Compound	Space group	Functional	Result
caesium sulfide (Cs2S)	Fm-3m	r2SCAN+rVV10	pressure derivative of the average refractive index (dn/dP) 29.53 10⁻³ per GPa; largest stress-optical coefficient 16.2 per TPa; maximum acousto-optical figure of merit n⁶p²/(ρv³) for longitudinal sound waves 23.48 10⁻¹⁵ s³/kg; maximum n⁷p²/(ρv) for Brillouin scattering 252 10⁻⁹ m² s/kg
Al1 Hg1 Mg5 Tl3	P4mm	DFT-PBE	net spin moment 0.0 μ_B/atom